Simulation summary

Crystal, Space group, System, Method, Mean atomic volume [Å3/atom]
AgCu3In2, P3m1, -, SCAN, 16.3
YGaN2, P-4m2, +1% uniaxial strain along [100], r²SCAN, 14.7
Pb3SSe2, C2/m, -, GGA-PBEsol, 27.5
V4InC2As, P-6m2, -, r²SCAN+D3(BJ)-ATM, 12.4